According to DFT-PBE, a sheet of GeSe has an average electron effective mass of 0.20 m_e. At the DFT-PBEsol level, Ag<sub>4</sub>Cs<sub>2</sub>Cl<sub>4</sub>IBr (space group Pm) shows an average electron effective mass of 0.45 m_e. According to LAK, SnSiO<sub>4</sub> (space group P2<sub>1</sub>) has an average electron effective mass of 0.50 m_e. According to r2SCAN+D3(BJ), In<sub>3</sub>Y<sub>5</sub>O<sub>12</sub> (space group P1) has an average electron effective mass of 0.43 m_e. At the DFT-PBE level, InScN<sub>2</sub> (space group R3m) shows an average electron effective mass of 0.21 m_e. According to DFT-PBEsol, Y<sub>2</sub>CaTe<sub>3</sub>Se (space group Pm) has an average electron effective mass of 0.34 m_e. According to DFT-r2SCAN, InScYN<sub>3</sub> (space group I4mm) (remark: doubtful) has an average electron effective mass of 0.34 m_e. According to rVV10, ScGe<sub>2</sub>SbS<sub>5</sub> (space group P3m1) (remark: doubtful) has an average electron effective mass of 0.74 m_e. According to DFT (LDA), a nanosheet of r-boron nitride (space group R3m) (2L) has an average electron effective mass of 0.50 m_e. At the DFT (LDA) level, a nanosheet of WSSe (space group R3m) (2L) (remark: doubtful) shows an average electron effective mass of 0.66 m_e. According to DFT-PBE, Ba2OI2 (space group Ibam) has an average electron effective mass of 0.56 m_e. At the r2SCAN+D3(BJ) level, BiSb<sub>5</sub>Se<sub>2</sub>Te<sub>7</sub> (space group Cm) (remark: doubtful: the gap is so narrow that the bands may be inverted) shows an average electron effective mass of 0.16 m_e.